Calculated properties

r2SCAN+rVV10 gives a surface O atom (bonded to H and Si, and to Hf of the adsorbate; level with the adsorbate-free surface's top heavy atom) beside the adsorbed product of the step O-Hf(NEtMe)3* + Me2NNH2 → O-Hf(NEtMe)2(NHNMe2)* + HNEtMe (earlier: Hf(NEtMe)4 binds at O-H and loses NEtMe as HNEtMe) on α-cristobalite SiO$_2$(101) with 4.9 Q³ silanols/nm² (coverage 0.61 per nm²) (remark: the product may have lower forms) a bond length O-H of 0.97 Å, a bond length O-Si of 1.65 Å and a bond length O-Hf (to the adsorbate) of 2.51 Å.